Compound, Space group, Functional, Remark, Mixing energy relative to Ta2Se3 and Ta2Te3 in the P21/m structure [meV atom⁻¹]
Ta2Te2Se, Pm, DFT-PBEsol, doubtful: the cell's symmetry or starting geometry may have kept it from a lower structure, 23.81